Relaxed structures from a DFT study of Ru(EtCp)2 adsorbed on hydroxylated β-Ga2O3(010), with 5.8 terminal OH and 5.8 bridging OH per nm²

They can include metastable forms and reference structures, such as a clean host or a free molecule. Learned potentials proposed many of the starting structures, and made any amorphous part.

A slab (C14Ga48H50O88Ru), relaxed in r2SCAN+rVV10 with the first 64 atoms held:
201
Lattice="11.595 0 0 -2.9132 11.8541 0 0 0 36" pbc="T T F"
H 0.086 2.013 5
H 5.877 2.017 5.003
H 3.481 5.823 5.08
H 9.279 5.826 5.08
H 0.776 6.104 5.14
H 6.575 6.106 5.142
H 3.143 9.469 5.338
H 8.938 9.467 5.337
O 2.661 6.245 5.365
O 8.458 6.245 5.366
O -0.102 5.953 5.536
O 5.697 5.956 5.538
O 2.764 10.25 5.752
O 8.56 10.249 5.751
O -0.211 1.915 5.909
O 5.583 1.913 5.912
H -0.789 7.461 6.334
H 5.008 7.463 6.335
H 4.661 0.448 6.402
H 10.461 0.448 6.402
H -1.98 11.414 6.382
H 3.818 11.414 6.382
H 4.384 3.201 6.571
H 10.173 3.206 6.567
Ga 0.117 4.928 7.009
Ga 5.914 4.929 7.009
Ga 2.827 6.977 6.999
Ga 8.624 6.977 7
O 1.466 0.061 7.066
O 7.263 0.061 7.067
O -1.32 7.886 7.054
O 4.476 7.888 7.054
O 1.3 11.826 7.138
O 7.098 11.827 7.137
O 1.547 3.789 7.156
O 7.344 3.789 7.156
O 4.306 3.982 7.152
O 10.102 3.982 7.155
O 1.374 8.075 7.207
O 7.172 8.075 7.207
Ga 1.709 9.922 7.244
Ga 7.506 9.922 7.244
Ga 1.116 1.959 7.26
Ga 6.912 1.959 7.261
Ga 2.921 4.041 8.534
Ga 8.717 4.042 8.535
Ga 4.236 1.048 8.644
Ga 10.034 1.049 8.644
O 2.686 2.036 8.598
O 8.483 2.036 8.598
O 0.06 5.902 8.586
O 5.857 5.903 8.587
O 2.857 5.961 8.554
O 8.654 5.961 8.554
Ga -0.029 7.827 8.558
Ga 5.768 7.827 8.558
O 0.17 9.835 8.603
O 5.967 9.835 8.604
Ga -1.381 10.825 8.586
Ga 4.416 10.825 8.587
O 2.834 9.941 8.747
O 8.632 9.941 8.747
O 0.025 1.931 8.768
O 5.823 1.93 8.769
O 4.151 3.977 10.045
O 9.947 3.98 10.05
O -1.294 7.879 10.038
O 4.503 7.883 10.038
O 1.541 3.845 10.134
O 7.339 3.848 10.135
Ga -0.036 4.838 10.069
Ga 5.763 4.837 10.067
Ga 2.898 7.003 10.072
Ga 8.694 7.003 10.072
O 1.33 8.015 10.14
O 7.128 8.017 10.139
O 4.275 0.048 10.188
O 10.073 0.049 10.189
Ga 1.327 1.868 10.222
Ga 7.129 1.869 10.22
Ga 1.55 9.993 10.212
Ga 7.349 9.994 10.213
O -1.401 11.814 10.158
O 4.396 11.813 10.159
Ga 2.985 4.039 11.558
Ga 8.783 4.043 11.569
O 0.048 5.901 11.571
O 5.846 5.908 11.563
O 2.812 5.957 11.587
O 8.611 5.961 11.591
Ga -0.127 7.819 11.562
Ga 5.67 7.823 11.562
O 0.092 9.8 11.648
O 5.888 9.802 11.65
Ga 4.355 1.063 11.733
Ga 10.149 1.064 11.735
O 0.173 1.919 11.748
O 5.971 1.921 11.741
O 2.777 2.058 11.663
O 8.573 2.06 11.658
O 2.707 9.943 11.746
O 8.507 9.941 11.747
Ga -1.477 10.814 11.715
Ga 4.32 10.815 11.716
O 4.293 4.015 12.992
O 10.087 4.005 13.007
O -1.412 7.851 13.016
O 4.374 7.85 13.011
Ga 0.079 4.89 13.09
Ga 5.882 4.904 13.084
Ga 2.797 6.948 13.133
Ga 8.598 6.964 13.131
O 1.634 3.903 13.172
O 7.432 3.915 13.18
O 1.247 7.943 13.162
O 7.042 7.951 13.16
Ga 1.444 9.956 13.229
Ga 7.242 9.954 13.233
O 4.264 0.028 13.253
O 10.067 0.024 13.253
Ga 1.41 1.896 13.265
Ga 7.207 1.899 13.257
O -1.434 11.828 13.269
O 4.361 11.827 13.269
Ga 3.21 3.992 14.511
Ga 9.013 3.99 14.537
Ga -0.292 7.847 14.523
Ga 5.478 7.858 14.529
O 5.827 1.969 14.645
O 2.793 2.166 14.646
O 8.594 2.155 14.611
O 0.11 5.952 14.611
O 5.901 5.979 14.602
O 0.044 9.695 14.584
O 5.835 9.695 14.594
O 0.033 1.955 14.662
O 2.852 5.876 14.671
O 8.675 5.894 14.664
O 2.738 9.888 14.746
O 8.538 9.888 14.749
Ga 4.224 1.021 14.817
Ga 10.015 1.018 14.818
Ga -1.404 10.797 14.811
Ga 4.39 10.805 14.816
H 5.681 2.812 15.133
H -0.056 2.749 15.226
H -0.34 5.457 15.339
H 5.404 5.459 15.29
H 9.215 6.395 15.343
H 3.38 6.401 15.351
H 2.198 10.31 15.457
H 8.001 10.299 15.468
O 4.623 4.067 15.766
O 10.361 4.037 15.862
O -1.346 7.533 16.02
O 4.364 7.536 15.993
H 3.891 8.316 16.298
O 1.523 11.85 16.292
O 7.294 11.838 16.287
H 7.03 4.894 16.396
H -1.789 8.316 16.362
O -1.233 11.524 16.447
O 4.505 11.541 16.455
H 7.512 7.228 16.584
H 0.871 0.118 16.725
H 4.575 3.951 16.723
H 0.642 11.687 16.675
H 6.42 11.698 16.69
H 7.222 2.21 16.817
H 10.02 3.991 16.762
H 3.637 11.849 16.751
C 7.448 4.406 17.263
C 7.528 2.992 17.494
C 7.299 7.406 17.642
H 6.249 7.157 17.805
H 7.432 8.474 17.834
H 3.699 2.724 18.221
H 3.878 5.447 18.347
H 9.263 6.8 18.278
C 8.017 5.094 18.387
C 8.219 6.571 18.526
C 8.149 2.799 18.764
C 4.178 3.31 18.993
Ru 6.287 3.909 19.036
C 4.263 4.738 19.069
H 8.357 1.845 19.223
C 8.44 4.086 19.315
H 8.084 6.851 19.575
H 5.426 7.126 19.948
C 4.803 2.774 20.158
H 8.908 4.275 20.27
C 4.93 5.091 20.285
H 4.903 1.726 20.395
C 5.156 6.483 20.791
C 5.261 3.868 20.953
H 4.206 6.874 21.174
H 7.152 6.125 21.555
H 5.775 3.785 21.898
C 6.214 6.577 21.883
H 6.408 7.617 22.147
H 5.895 6.059 22.789

A slab (C14Ga48H50O88Ru), relaxed in r2SCAN+rVV10 with the first 64 atoms held:
201
Lattice="11.595 0 0 -2.9132 11.8541 0 0 0 36" pbc="T T F"
H 0.086 2.013 5
H 5.877 2.017 5.003
H 3.481 5.823 5.08
H 9.279 5.826 5.08
H 0.776 6.104 5.14
H 6.575 6.106 5.142
H 3.143 9.469 5.338
H 8.938 9.467 5.337
O 2.661 6.245 5.365
O 8.458 6.245 5.366
O -0.102 5.953 5.536
O 5.697 5.956 5.538
O 2.764 10.25 5.752
O 8.56 10.249 5.751
O -0.211 1.915 5.909
O 5.583 1.913 5.912
H -0.789 7.461 6.334
H 5.008 7.463 6.335
H 4.661 0.448 6.402
H 10.461 0.448 6.402
H -1.98 11.414 6.382
H 3.818 11.414 6.382
H 4.384 3.201 6.571
H 10.173 3.206 6.567
Ga 0.117 4.928 7.009
Ga 5.914 4.929 7.009
Ga 2.827 6.977 6.999
Ga 8.624 6.977 7
O 1.466 0.061 7.066
O 7.263 0.061 7.067
O -1.32 7.886 7.054
O 4.476 7.888 7.054
O 1.3 11.826 7.138
O 7.098 11.827 7.137
O 1.547 3.789 7.156
O 7.344 3.789 7.156
O 4.306 3.982 7.152
O 10.102 3.982 7.155
O 1.374 8.075 7.207
O 7.172 8.075 7.207
Ga 1.709 9.922 7.244
Ga 7.506 9.922 7.244
Ga 1.116 1.959 7.26
Ga 6.912 1.959 7.261
Ga 2.921 4.041 8.534
Ga 8.717 4.042 8.535
Ga 4.236 1.048 8.644
Ga 10.034 1.049 8.644
O 2.686 2.036 8.598
O 8.483 2.036 8.598
O 0.06 5.902 8.586
O 5.857 5.903 8.587
O 2.857 5.961 8.554
O 8.654 5.961 8.554
Ga -0.029 7.827 8.558
Ga 5.768 7.827 8.558
O 0.17 9.835 8.603
O 5.967 9.835 8.604
Ga -1.381 10.825 8.586
Ga 4.416 10.825 8.587
O 2.834 9.941 8.747
O 8.632 9.941 8.747
O 0.025 1.931 8.768
O 5.823 1.93 8.769
O 4.15 3.978 10.046
O -1.294 7.879 10.039
O 4.502 7.88 10.039
O 1.54 3.846 10.135
O 7.339 3.848 10.135
O 9.945 3.979 10.051
Ga -0.038 4.837 10.068
Ga 5.762 4.837 10.068
Ga 2.896 7.001 10.074
Ga 8.694 7.001 10.074
O 1.33 8.014 10.138
O 7.127 8.013 10.139
O 4.274 0.049 10.188
O 10.073 0.047 10.186
Ga 1.329 1.868 10.222
Ga 7.128 1.87 10.22
Ga 1.55 9.993 10.211
Ga 7.347 9.991 10.211
O -1.402 11.814 10.157
O 4.397 11.815 10.157
Ga 2.984 4.04 11.56
Ga 8.782 4.043 11.573
O 0.048 5.902 11.568
O 5.843 5.903 11.568
O 2.812 5.958 11.593
O 8.61 5.961 11.594
Ga -0.127 7.818 11.564
Ga 5.669 7.818 11.563
O 0.09 9.801 11.646
O 5.888 9.798 11.647
Ga 4.354 1.065 11.733
Ga 10.149 1.065 11.728
O 0.172 1.921 11.746
O 5.97 1.923 11.743
O 2.775 2.059 11.662
O 8.573 2.06 11.655
O 2.708 9.942 11.743
O 8.507 9.935 11.742
Ga -1.479 10.812 11.712
Ga 4.321 10.813 11.711
O 4.286 4.009 12.999
O 10.084 4.01 13.011
O 4.38 7.849 13.018
O -1.414 7.852 13.019
Ga 0.075 4.896 13.09
Ga 5.877 4.891 13.085
Ga 2.798 6.958 13.137
Ga 8.601 6.956 13.14
O 10.066 0.021 13.241
O 1.63 3.905 13.178
O 7.432 3.911 13.179
O 1.245 7.947 13.155
O 7.045 7.945 13.164
Ga 1.44 9.954 13.223
Ga 7.243 9.952 13.227
O 4.265 0.026 13.252
Ga 1.406 1.891 13.265
Ga 7.212 1.901 13.257
O -1.437 11.822 13.266
O 4.361 11.828 13.263
Ga 3.193 3.989 14.51
Ga -0.299 7.849 14.531
Ga 5.498 7.854 14.526
O 2.787 2.156 14.636
O 8.603 2.155 14.605
Ga 9.019 3.993 14.555
O 0.12 5.966 14.604
O 5.902 5.961 14.603
O 0.046 9.695 14.588
O 5.838 9.699 14.585
O 0.039 1.939 14.67
O 5.83 1.958 14.651
O 2.86 5.888 14.676
O 8.672 5.891 14.677
O 2.738 9.876 14.732
O 8.535 9.89 14.743
Ga 4.22 1.019 14.816
Ga 10.018 1.009 14.804
Ga -1.406 10.794 14.808
Ga 4.385 10.795 14.8
H -0.078 2.754 15.206
H 5.707 2.775 15.175
H -0.322 5.455 15.328
H 5.412 5.482 15.314
H 3.389 6.39 15.362
H 9.19 6.399 15.369
H 2.202 10.273 15.455
H 7.998 10.303 15.461
O 4.556 4.049 15.812
O 10.431 4.036 15.822
O -1.349 7.531 16.031
O 4.456 7.523 16.03
H 6.856 4.265 16.201
O 4.425 0.01 16.303
O 7.279 11.829 16.278
H -1.731 8.318 16.429
H 4.063 8.306 16.427
O 4.49 11.525 16.444
O -1.231 11.505 16.453
H 0.891 0.131 16.725
H 10.132 4.006 16.738
H 0.622 11.688 16.665
H 6.401 11.664 16.661
H 3.621 11.841 16.73
H 4.411 3.91 16.753
H 7.834 1.9 17.096
C 7.5 4.119 17.053
C 7.989 2.867 17.552
H 7.752 6.214 17.81
H 11.04 1.798 17.942
C 7.955 5.16 17.924
H 4.316 2.143 18.511
H 3.986 4.847 18.604
C 8.76 3.129 18.73
H 6.913 0.415 18.927
C 11.015 2.089 18.995
Ru 6.69 3.776 19.039
C 8.731 4.548 18.954
H 2.294 11.84 18.995
H -0.101 3.066 19.096
C 4.739 2.819 19.242
C 4.57 4.24 19.283
H 9.115 1.144 19.399
C 9.569 2.134 19.498
C 6.118 0.075 19.591
H 0.011 1.363 19.556
H 9.221 5.062 19.768
H 3.466 10.932 19.949
C 5.564 2.431 20.349
C 5.291 4.739 20.408
H 9.552 2.389 20.561
H 5.36 5.774 20.706
C 5.941 1.041 20.753
C 5.9 3.627 21.061
H 6.863 1.091 21.341
H 5.169 0.659 21.433
H 6.515 3.67 21.948

A slab (C14Ga48H50O88Ru), relaxed in r2SCAN+rVV10 with the first 64 atoms held:
201
Lattice="11.595 0 0 -2.9132 11.8541 0 0 0 36" pbc="T T F"
H 0.086 2.013 5
H 5.877 2.017 5.003
H 3.481 5.823 5.08
H 9.279 5.826 5.08
H 0.776 6.104 5.14
H 6.575 6.106 5.142
H 3.143 9.469 5.338
H 8.938 9.467 5.337
O 2.661 6.245 5.365
O 8.458 6.245 5.366
O -0.102 5.953 5.536
O 5.697 5.956 5.538
O 2.764 10.25 5.752
O 8.56 10.249 5.751
O -0.211 1.915 5.909
O 5.583 1.913 5.912
H -0.789 7.461 6.334
H 5.008 7.463 6.335
H 4.661 0.448 6.402
H 10.461 0.448 6.402
H -1.98 11.414 6.382
H 3.818 11.414 6.382
H 4.384 3.201 6.571
H 10.173 3.206 6.567
Ga 0.117 4.928 7.009
Ga 5.914 4.929 7.009
Ga 2.827 6.977 6.999
Ga 8.624 6.977 7
O 1.466 0.061 7.066
O 7.263 0.061 7.067
O -1.32 7.886 7.054
O 4.476 7.888 7.054
O 1.3 11.826 7.138
O 7.098 11.827 7.137
O 1.547 3.789 7.156
O 7.344 3.789 7.156
O 4.306 3.982 7.152
O 10.102 3.982 7.155
O 1.374 8.075 7.207
O 7.172 8.075 7.207
Ga 1.709 9.922 7.244
Ga 7.506 9.922 7.244
Ga 1.116 1.959 7.26
Ga 6.912 1.959 7.261
Ga 2.921 4.041 8.534
Ga 8.717 4.042 8.535
Ga 4.236 1.048 8.644
Ga 10.034 1.049 8.644
O 2.686 2.036 8.598
O 8.483 2.036 8.598
O 0.06 5.902 8.586
O 5.857 5.903 8.587
O 2.857 5.961 8.554
O 8.654 5.961 8.554
Ga -0.029 7.827 8.558
Ga 5.768 7.827 8.558
O 0.17 9.835 8.603
O 5.967 9.835 8.604
Ga -1.381 10.825 8.586
Ga 4.416 10.825 8.587
O 2.834 9.941 8.747
O 8.632 9.941 8.747
O 0.025 1.931 8.768
O 5.823 1.93 8.769
O -1.292 7.88 10.039
O 4.506 7.878 10.042
O 1.543 3.849 10.139
O 7.338 3.851 10.133
O 4.15 3.982 10.052
O 9.946 3.982 10.051
Ga -0.035 4.839 10.072
Ga 5.762 4.846 10.08
Ga 2.897 7.002 10.07
Ga 8.697 7.002 10.073
O 1.328 8.012 10.136
O 7.128 8.01 10.141
O 4.275 0.047 10.185
O 10.074 0.047 10.187
Ga 1.327 1.874 10.223
Ga 7.127 1.874 10.213
Ga 1.544 9.99 10.207
Ga 7.349 9.989 10.214
O -1.404 11.818 10.156
O 4.395 11.818 10.151
O 8.575 2.059 11.648
Ga 2.991 4.045 11.575
Ga 8.782 4.051 11.57
O 0.047 5.9 11.575
O 5.84 5.896 11.593
O 2.818 5.963 11.591
O 8.61 5.966 11.594
Ga -0.13 7.818 11.567
Ga 5.674 7.812 11.57
O 0.085 9.808 11.641
O 5.896 9.794 11.643
Ga 4.349 1.065 11.725
Ga 10.155 1.065 11.728
O 5.963 1.931 11.741
O 2.774 2.061 11.661
O 2.704 9.935 11.735
O 8.506 9.939 11.749
Ga -1.482 10.819 11.713
Ga 4.322 10.795 11.689
O 0.175 1.924 11.75
O 4.282 3.987 13.023
O 10.078 4.009 13.015
O -1.423 7.858 13.018
O 4.386 7.878 13.018
Ga 0.073 4.891 13.098
Ga 5.866 4.879 13.121
Ga 2.799 6.993 13.115
Ga 8.595 6.958 13.141
O 1.231 7.959 13.141
O 4.273 0.032 13.246
O 10.077 0.028 13.245
Ga 7.227 1.895 13.215
O 1.628 3.902 13.192
O 7.432 3.908 13.165
O 7.04 7.947 13.181
Ga 1.431 9.957 13.215
Ga 7.242 9.956 13.235
O 4.382 11.819 13.224
Ga 1.424 1.901 13.269
O -1.429 11.832 13.267
Ga 8.99 3.996 14.544
Ga 5.494 7.845 14.54
Ga -0.313 7.853 14.532
O 8.592 2.146 14.603
O 2.825 2.16 14.639
Ga 3.19 4.017 14.551
O 2.818 5.933 14.629
O 5.853 5.939 14.638
O 0.09 5.967 14.608
O 0.045 9.698 14.588
O 5.84 9.709 14.598
O 0.052 1.949 14.678
O 5.899 1.943 14.707
O 8.64 5.892 14.675
O 2.74 9.876 14.728
Ga 4.251 1.031 14.807
Ga 10.028 1.024 14.803
O 8.539 9.908 14.751
Ga -1.399 10.807 14.81
Ga 4.381 10.798 14.763
H -0.061 2.759 15.217
H -0.357 5.467 15.335
H 5.311 5.469 15.338
H 3.316 6.388 15.355
H 9.154 6.397 15.37
H 2.194 10.291 15.436
H 6.449 1.629 15.451
H 8.002 10.317 15.47
O 10.372 4.039 15.837
H 6.755 3.673 15.976
O 4.235 4.378 16.021
O -1.376 7.54 16.023
O 4.474 7.577 16.058
O 10.186 0.002 16.288
O 1.536 11.84 16.279
O 4.409 11.767 16.302
H -1.772 8.324 16.413
H 4.072 8.372 16.416
O -1.199 11.532 16.446
H 4.616 3.685 16.575
H 0.942 0.186 16.72
H 10.049 4.001 16.744
H 0.646 11.686 16.652
H 6.395 11.684 16.663
H 3.536 11.754 16.724
C 7.212 3.883 16.932
H 8.415 2.035 17.352
H 6.367 5.896 17.418
C 8.078 3.01 17.672
C 6.995 5.065 17.706
H 3.662 2.284 17.783
C 4.256 2.426 18.674
H 5.393 0.513 18.792
Ru 6.262 3.322 18.816
C 8.404 3.676 18.896
C 7.732 4.945 18.925
C 5.162 1.472 19.227
H 6.477 7.459 19.202
H 3.629 4.45 19.394
C 4.216 3.557 19.545
H 9.043 3.291 19.678
H 8.743 6.585 19.795
H 8.148 0.82 19.923
C 7.853 5.978 20
C 6.637 6.888 20.118
H 4.109 11.359 20.247
H 5.735 6.302 20.303
C 5.689 2 20.448
C 5.095 3.291 20.64
C 7.572 0.327 20.708
H 6.763 7.6 20.934
H 8.041 5.474 20.952
C 6.631 1.314 21.388
H 5.355 11.748 21.428
H 5.287 3.948 21.476
H 7.207 2.075 21.923
H 6.042 0.787 22.15

A slab (C14Ga48H50O88Ru), relaxed in r2SCAN+rVV10 with the first 64 atoms held:
201
Lattice="11.595 0 0 -2.9132 11.8541 0 0 0 36" pbc="T T F"
H 0.086 2.013 5
H 5.877 2.017 5.003
H 3.481 5.823 5.08
H 9.279 5.826 5.08
H 0.776 6.104 5.14
H 6.575 6.106 5.142
H 3.143 9.469 5.338
H 8.938 9.467 5.337
O 2.661 6.245 5.365
O 8.458 6.245 5.366
O -0.102 5.953 5.536
O 5.697 5.956 5.538
O 2.764 10.25 5.752
O 8.56 10.249 5.751
O -0.211 1.915 5.909
O 5.583 1.913 5.912
H -0.789 7.461 6.334
H 5.008 7.463 6.335
H 4.661 0.448 6.402
H 10.461 0.448 6.402
H -1.98 11.414 6.382
H 3.818 11.414 6.382
H 4.384 3.201 6.571
H 10.173 3.206 6.567
Ga 0.117 4.928 7.009
Ga 5.914 4.929 7.009
Ga 2.827 6.977 6.999
Ga 8.624 6.977 7
O 1.466 0.061 7.066
O 7.263 0.061 7.067
O -1.32 7.886 7.054
O 4.476 7.888 7.054
O 1.3 11.826 7.138
O 7.098 11.827 7.137
O 1.547 3.789 7.156
O 7.344 3.789 7.156
O 4.306 3.982 7.152
O 10.102 3.982 7.155
O 1.374 8.075 7.207
O 7.172 8.075 7.207
Ga 1.709 9.922 7.244
Ga 7.506 9.922 7.244
Ga 1.116 1.959 7.26
Ga 6.912 1.959 7.261
Ga 2.921 4.041 8.534
Ga 8.717 4.042 8.535
Ga 4.236 1.048 8.644
Ga 10.034 1.049 8.644
O 2.686 2.036 8.598
O 8.483 2.036 8.598
O 0.06 5.902 8.586
O 5.857 5.903 8.587
O 2.857 5.961 8.554
O 8.654 5.961 8.554
Ga -0.029 7.827 8.558
Ga 5.768 7.827 8.558
O 0.17 9.835 8.603
O 5.967 9.835 8.604
Ga -1.381 10.825 8.586
Ga 4.416 10.825 8.587
O 2.834 9.941 8.747
O 8.632 9.941 8.747
O 0.025 1.931 8.768
O 5.823 1.93 8.769
O 4.15 3.977 10.045
O 9.947 3.98 10.05
O -1.294 7.876 10.041
O 4.503 7.883 10.038
O 1.541 3.846 10.135
O 7.339 3.848 10.133
Ga -0.036 4.839 10.07
Ga 5.762 4.835 10.065
Ga 2.897 7.003 10.074
Ga 8.693 7 10.075
O 1.328 8.012 10.14
O 7.128 8.016 10.138
O 4.274 0.046 10.186
O 10.074 0.049 10.189
Ga 1.327 1.869 10.223
Ga 7.13 1.869 10.218
Ga 1.548 9.99 10.211
Ga 7.349 9.994 10.213
O -1.401 11.814 10.158
O 4.396 11.813 10.157
Ga 2.984 4.042 11.559
Ga 8.783 4.042 11.568
O 0.049 5.898 11.574
O 5.846 5.907 11.559
O 2.814 5.959 11.592
O 8.61 5.96 11.596
Ga -0.129 7.814 11.566
Ga 5.67 7.822 11.562
O 0.089 9.797 11.65
O 5.888 9.802 11.647
Ga 4.354 1.063 11.728
Ga 10.15 1.065 11.734
O 0.174 1.921 11.749
O 5.969 1.922 11.738
O 2.776 2.058 11.663
O 8.573 2.059 11.655
O 2.706 9.936 11.743
O 8.508 9.944 11.747
Ga -1.476 10.817 11.717
Ga 4.317 10.81 11.71
O 4.293 4.012 12.989
O 10.086 4.007 13.009
O -1.414 7.842 13.023
O 4.378 7.853 13.016
Ga 0.08 4.888 13.094
Ga 5.883 4.899 13.077
Ga 2.8 6.953 13.14
Ga 8.594 6.957 13.141
O 4.262 0.023 13.244
O 1.639 3.907 13.177
O 7.432 3.909 13.173
O 1.243 7.937 13.166
O 7.045 7.954 13.157
Ga 1.44 9.949 13.227
Ga 7.242 9.958 13.231
O 10.067 0.029 13.253
Ga 1.414 1.899 13.266
Ga 7.204 1.895 13.254
O -1.433 11.83 13.272
O 4.358 11.824 13.26
Ga 3.222 3.994 14.515
Ga 9.005 3.991 14.531
Ga -0.3 7.842 14.534
Ga 5.495 7.855 14.525
O 5.83 1.959 14.649
O 2.797 2.167 14.649
O 8.588 2.154 14.609
O 0.105 5.944 14.62
O 5.912 5.975 14.587
O 0.041 9.69 14.586
O 5.839 9.699 14.59
O 0.032 1.963 14.66
O 2.864 5.882 14.683
O 8.654 5.89 14.679
O 2.739 9.878 14.734
O 8.535 9.893 14.746
Ga 4.224 1.015 14.806
Ga 10.015 1.023 14.817
Ga -1.405 10.795 14.811
Ga 4.386 10.796 14.801
H 5.682 2.802 15.137
H -0.041 2.744 15.241
H -0.353 5.457 15.347
H 5.431 5.452 15.283
H 3.398 6.392 15.363
H 9.181 6.392 15.367
H 2.203 10.291 15.453
H 8 10.304 15.465
O 4.641 4.069 15.758
O 10.322 4.032 15.882
O -1.352 7.521 16.029
O 4.442 7.519 16.021
O 10.215 0 16.293
O 1.51 11.829 16.273
H -1.735 8.304 16.435
H 4.035 8.296 16.414
O 4.508 11.547 16.434
O -1.237 11.52 16.451
H 0.625 11.662 16.649
H 0.867 0.11 16.731
H 6.578 0.09 16.691
H 7.434 2.325 16.749
H 4.603 3.935 16.716
H 6.895 5.001 16.736
H 6.424 11.702 16.685
H 9.967 4.017 16.777
C 7.536 3.01 17.579
C 7.255 4.418 17.57
H 3.692 2.158 17.662
H 3.409 4.755 18.445
C 4.005 2.59 18.603
H 5.295 0.082 18.722
H 7.89 0.542 18.812
H 9.52 1.157 18.876
C 8.026 2.656 18.878
C 7.558 4.935 18.865
C 3.849 3.95 19.019
Ru 5.982 3.43 19.052
H -0.068 11.637 19.087
H 7.449 5.962 19.178
C 8.514 1.302 19.29
C 4.85 0.376 19.677
C 4.602 1.849 19.673
C 8.027 3.852 19.669
H 0.845 10.363 19.898
C 0.645 11.436 19.889
C 4.347 4.059 20.352
H 5.575 0.132 20.459
H 8.328 3.923 20.703
C 8.55 1.089 20.797
C 4.802 2.766 20.754
H 0.171 11.704 20.835
H 4.367 4.958 20.948
H 8.844 0.066 21.035
H 7.569 1.276 21.239
H 9.267 1.757 21.278
H 5.232 2.517 21.713
